{"compound": "MnCoPt₄Ni₈", "space_group": "No. 2", "method": "HSE06", "remark": "doubtful: it includes the strain energy of another functional's geometry", "alloy formation enthalpy from the C2/m parent compounds CoPt₂Ni₄ and MnPt₂Ni₄ [meV/atom]": -12.97}